DFT results

clean (111) surface of copper in comparison with amorphous InGaZnO₄ bearing 6.9 OH per square nanometer, initial uptake of tetrakis(tert-butoxo)hafnium with no inhibitor, precursor at 10 Pa; transition-state theory on r2SCAN+rVV10 (no better than guessing on published processes) (remark: this method missed its lab check on sticking probabilities; first steps on ideal surfaces, not a film's selectivity; one patch of a glass that a learned potential made; the limits are for a further step that takes 1 s or no time; the slab has a lower form; this approach missed its lab check on selectivity; uptake on InGaZnO4 may be too high); log10 uptake-rate ratio, Cu(111) over InGaZnO₄, at 350 °C (lower bound) -3.9; upper limit of log10(R_Cu(111)/R_InGaZnO₄) for uptake at 350 °C -0.2